lead iodide (PbI₂) (space group Fm3̄m)
functional: r2SCAN+rVV10
magnetic moment: 0.0 μB/atom

Pt2TeSe (space group R3m)
functional: optB86b-vdW
magnetic moment: 0.0 μB/atom

SrHgSi (space group P6₃/mmc)
functional: r²SCAN
magnetic moment: 0.0 μB/atom

indium(III) chloride (InCl₃) (space group P6₃/mcm)
functional: r2SCAN+rVV10
magnetic moment: 0.0 μB/atom